Simulation summary

According to rev-vdW-DF2//r2SCAN+rVV10, the reaction Zn(HCOO)* + F* → ZnF(HCOO)(g) at the added Zn atom (originally bonded to 5 F) on ZnF2(110) with one added ZnF2 unit (1.65 nm² cell) (remark: not checked against measurements) has an E_des of the etch product of 2.27 eV.

According to DFT-r2SCAN, hydrogen interstitial defect in amorphous In-Hf-Zn oxide of metal composition In:Hf:Zn = 3:1:2 (charge: -1, geometry: hydroxyl, O–In: 2.21 Å, O–Hf: 2.27 Å, H to next O: 2.36 Å) (remark: a learned potential made the glass; this method's wavenumbers just missed their lab check) has a harmonic O–H stretch wavenumber of 3788 cm^-1, an O–H bond distance of 0.963 Å and a q_Bader(H) of 0.55 e.